PBEsol gives a (11$\bar{2}$0) slab of Ga$_2$NAs (about 7 Å thick (on the ordered crystal's own axes)) a theoretical minimum direct band gap of 0.623 eV.